| formula | case | functional | remark | E_bind (> 0 if bound) relative to interstitial H 5.0 Å into amorphous SiO2, EF at mid-gap (a-InGaZnO4) [eV] |
|---|---|---|---|---|
| oxygen vacancy with incorporated hydrogen near the interface of amorphous SiO2 on amorphous InGaZnO4, model 2 | in the amorphous SiO2, 1.7 Å away from interface 1 | DFT-HSE06 | one site in one model; includes a wider rearrangement of the stack; the passivant doesn't stay bonded at the defect; binding against interstitial H probably comes from the glass's unlike sites, not an attraction; an unsure charge correction; not checked against measurements | 1.54 |